crystal	case	theory	remark	unpaired electrons (charge 0)	unpaired electrons (charge -1)
devitrite (Na2Ca3Si6O16)	sodium-on-calcium antisite (NaCa), Wyckoff 2i, at 0.47 0.62 0.62 in direct coordinates	r²SCAN with HSE06 band edges	further charges may be stable	1	0.00